DFT results

Crystal, System, Functional, Remark, Result
amorphous In-Ga-Zn oxide (In:Ga:Zn = 4:2:3), "O atom (neighbours Zn at 1.90 Å (which has 4 O), Zn at 1.94 Å (5 O), In at 2.23 Å (5 O); 2.6 Å from the defect) at interstitial H (charge -1; as H on metal; nearest metals Zn at 1.6 Å, In at 2.0 Å, Zn at 2.7 Å, Zn at 2.8 Å and Zn at 3.1 Å)", r2SCAN ΔSCF, "not checked against measurements; a learned potential made the glass; usually not the lowest form at this charge; includes a lasting rearrangement of the glass; without the cell's charged background, about 0.2 eV higher per unit of positive charge", O 1s BE shift vs. mean O BE of the defect-free film -1.13 eV
amorphous phase of Ta₃N₅, "one He atom, at one cell's bottleneck, in a ring of 4 Ta and 4 N atoms, centred 1.66 Å from the nearest atom of the undisturbed glass, closest contact He to N 1.94 Å, at the transition state", r2SCAN+rVV10, a learned potential made the glass, highest harmonic frequency from the guest-only partial Hessian 930 cm⁻¹; 2nd highest harmonic frequency of the guest (host atoms fixed) 560 cm⁻¹
disilicon dinitride oxide (Si₂N₂O), "O PKA, sinoite-type, a > b > c, coordinated by 2 Si, 200-atom cell, T = 0 K, initial velocity along [-0.18 0.26 1], 61° from a bond vector toward a neighbor, aimed to miss the N atom 2.5 Å ahead by 1.3 Å, one run at a recoil energy of 18.8 eV", HSE06 on r2SCAN geometries, not checked against measurements, trajectory maximum of E_pot − E_pot(perfect crystal) 16.26 eV
(101)-oriented α-cristobalite SiO₂ with a single-silanol surface concentration of 4.9 × 10¹⁴ cm⁻², "O atom (in Cl2H2O2W; bonded to H and W; accepting an H bond from O; one of 2 alike) of the adsorbed product of the step O-WCl3(OH)* + H2O → O-WCl2(OH)2* + HCl (earlier: WCl5 binds at O-H and loses Cl as HCl, then H2O replaces the grafted group's Cl with OH, releasing HCl), adsorbed at a surface density of 0.61 × 10¹⁴ per cm²", HSE06 ΔSCF on r2SCAN+rVV10 geometries, not checked against measurements; the product may have lower forms, O 1s CLS relative to O coordinated to 2 H in an isolated H₂O molecule -2.02 eV
"bare, unpassivated (0001) surface of the α polymorph of Al₂O₃", "C atom (bonded to 3 H and N; one of 6 alike) of intact adsorbed Al(NMe2)3, adsorbed at a surface density of 0.73 × 10¹⁴ per cm²", r2SCAN on r2SCAN+rVV10 geometries, "partly dissociated, with a bond stretched by over 18%", "initial-state Bader charge of C (no core hole) 0.35 e; QTAIM charge of C in the presence of the core hole, including the hole's charge -0.78 e; gain in QTAIM electron population of the adsorbate due to the core hole (exaggerates the charge transfer) 0.11; difference between the highest and lowest initial-state C 1s shifts of like atoms 0.22 eV"
TS3 (aq.) of HF/H₃O⁺ etching of the Zr-O bond in cluster Zr(OH)F₂-OZr(OH)₃ modelling ZrO₂, "3 further explicit waters, etchant at 1 mol/L, its parts already together, a path on which the metal first binds the new group; at this point: Zr-O breaks", B3LYP-D4/C-PCM, -, zirconium–oxygen separation along the bond to the leaving group 2.998 angstrom; magnitude of the imaginary wavenumber 97 cm⁻¹
interstitial Rh in amorphous Ta₃N₅, "defect charge -1, energetically preferred site of each cell, arithmetic mean over cells", r2SCAN, this method missed its lab check; a learned potential made the glass; charge or spin leaves the guest in some cells, nearest-neighbour distance from Rh 2.06 angstrom
"initially bare TiN(100), after 5.6 exchanges per nm² of N for O", "one impact of a neutral 25 eV Ar atom, perpendicular impact, aimed 1.02 Å laterally from a surface O at the very top and 1.35 Å from a Ti atom 0.2 Å beneath the top, 0 K slab, at the instant of greatest force on the projectile", r2SCAN molecular dynamics, "one trajectory, not a mean", "force on the incident particle 24.8 eV/Å; projectile–nearest Ti distance 1.75 angstrom; projectile position along the inward surface normal, with the highest host atom as zero -0.76 angstrom; kinetic energy E_kin of the bombarding particle 6.65 eV"
reaction Pt(CH3)3(Cp)* → Pt(CH3)2(Cp)* + CH3* on Si-terminated PtSi(011) (axes b < a < c) precovered with 3.8 CH3 per nm², periodic surface cell of 1.58 square nanometres, r2SCAN+rVV10//rev-vdW-DF2, the same calculation in rev-vdW-DF2 missed its lab check on clean surfaces' barriers; the saddle is mainly another motion than the bond's breaking, activation barrier relative to the adsorbed reactant 0.97 eV; transition-state energy relative to the gas-phase reactant -0.96 eV
non-crystalline In–Ga–Zn oxide with [In]:[Ga]:[Zn] = 3:2:1, "Ga atom (bonded to 5 O; 3.98 Å from the defect) at an O vacancy (charge 0; the missing O was bonded to 1 In and 2 Ga; nearest metals Ga at 1.5 Å, Ga at 1.7 Å, In at 2.7 Å, Ga at 3.3 Å and Zn at 3.6 Å)", r2SCAN, such values missed their lab check; a learned potential made the glass, quadrupole interaction constant C_Q of the ⁷¹Ga nucleus 18.8 MHz; ηQ 0.58
gaseous AsMe2(NEtMe)⁺, "doublet, cation of: (ethylmethylamino)dimethylarsine", ωB97X-D3(BJ), -, zero-point vibrational energy 5.074 eV
bare Al(111), "reaction OMe* + H* → MeOH (ligand's removal by adsorbed hydrogen; following MeOH → OMe* + H*), 1.10 nm² cell", transition-state theory on r2SCAN+rVV10, not checked against measurements, "log₁₀ of the first-order rate constant for barrier crossing at 100 °C, in s⁻¹ -1.5; log₁₀ of the first-order rate constant for barrier crossing at 200 °C, in s⁻¹ 1.7; log₁₀ of the first-order rate constant for barrier crossing at 300 °C, in s⁻¹ 3.8; log₁₀ of the first-order rate constant for barrier crossing at 400 °C, in s⁻¹ 5.3"